## SiS2 (I41/acd)
DFT (r2SCAN) results
magnetic moment: 0.0 μB/atom

## IrVO4 (P21)
r²SCAN+U results
bulk modulus: 244 GPa

## Cs16W7O29 (P1)
hybrid DFT (HSE06) results
computed least direct gap: 3.18 eV

## MgTiN2 (P4/mmm)
DFT (r2SCAN) results
magnetic moment: 0.0 μB/atom

## AgTaO3 (R-3c)
r²SCAN+U results
magnetic moment: 0.0 μB/atom

## Al4Ge3O12 (C2/m)
hybrid DFT (HSE06) results
magnetic moment: 0.0 μB/atom

## Ir2BeAl (P4/mmm), nonmagnetic calculation
DFT (r2SCAN) results
formation energy: -0.8 eV/atom

## GdNiO3 (Pnma)
DFT (r2SCAN) results
density: 8.17 g/cm³
energy above competing phases: -66 meV/atom
cohesive energy: 5.90 eV/atom
states at Fermi level: 0.11 per eV per atom

## CaYMgTaO6 (Pc)
PBE0 results
band gap by PBE0: 6.80 eV

## Li24CuZn7P4 (P3m1)
DFT (r2SCAN) results
volume: 14 Å³/atom

## HfCo5 (F-43m)
DFT (r2SCAN) results
largest atomic moment: 1.92 μB
magnetisation: 1.21 T
size of the spin polarisation at Fermi level: 53 %
lead of parallel spins over the best other order: 114 meV per magnetic atom

## LuOI (P4/nmm)
DFT (r2SCAN) results
shear modulus: 20 GPa
Young's modulus: 48 GPa

## ScZrMnAl3 (P63mc)
DFT (r2SCAN) results
bulk modulus: 100 GPa

## In5Zr8N11 (R-3m)
DFT (PBEsol) results
volume: 15 Å³/atom

## ordered VSe0.75S0.25 (P-6m2)
DFT (r2SCAN) results
bulk modulus: 89 GPa

## Zn5Se4S (R3m)
DFT (r2SCAN) results
shear modulus: 31 GPa
Young's modulus: 81 GPa

## Sr2Ca4Zn2As2Se5 (R-3m)
r²SCAN+rVV10 results
shear modulus: 36 GPa
Young's modulus: 90 GPa

## Ho2Ge2O7 (C2/m)
DFT (r2SCAN) results
remark: 4f moments left out
magnetic moment: 0.0 μB/atom

## Cu4CoI5 (01-1) surface (P1)
DFT (r2SCAN) results
remark: on (01−1), next to Co and Cu
energy of H2's fragments side by side in r2SCAN: 0.99 eV

## ScIrH6 (R-3m)
DFT (r2SCAN) results
shear modulus: 29 GPa
Young's modulus: 78 GPa

## HfTiWGa4 (112) surface (I-4m2)
DFT (r2SCAN) results
surface energy: 1.9 J/m2

## Lu2Ru2Sn (C2/c)
DFT (r2SCAN) results
computed band gap: 0.0 eV

## Li2AcInSe4 (Ama2)
DFT (r2SCAN) results
density: 5.36 g/cm³
energy above competing phases: 43 meV/atom
cohesive energy: 3.90 eV/atom

## Rb2Ti2O5 (P-43m)
DD-r²SCANH with spin-orbit coupling results
computed band gap: 7.5 eV

## CaCdNb2O7 (100) surface (Ima2)
DFT (PBEsol) results
ionization potential: 6.2 eV

## Hg11O4I2BrCl (P1)
r²SCAN+rVV10 results
formation energy: -0.4 eV/atom

## CuNO3 (Cc)
r²SCAN+U+rVV10 results
density: 3.60 g/cm³
energy above competing phases: 149 meV/atom

## Y3Ni8Ge8 (118) surface (I4/mmm)
DFT (r2SCAN) results
remark: on (118), O next to Y, H to Ni and Y
barrier to splitting adsorbed H2O in r2SCAN: 0.57 eV
energy of H2O's fragments side by side in r2SCAN: -1.43 eV
transition-state energy for splitting H2O in r2SCAN: -0.49 eV

## Na2TaNbO6 (R3)
hybrid DFT (HSE06) results
computed least direct gap: 5.90 eV

## Li2HgSn2F12 (Cmm2)
r²SCAN+rVV10 results
volume: 13 Å³/atom

## B2 ScIr
DFT (r2SCAN) results
magnetic moment: 0.0 μB/atom

## K8Ag8Mg8HfSn7O32 (P1), silver-site palladium
the study of a defect (r²SCAN+rVV10, along one configuration coordinate) results
room-temperature width of the acceptor's emission band: 0.36 eV